Computed values

Q: What does r²SCAN+SOC give for PtIrSr2Ge6 (Amm2)?
A: The calculated band gap is 0.0 eV.

Q: What does r²SCAN give for Co4MoTa (F-43m)?
A: The calculated band gap is 0.0 eV.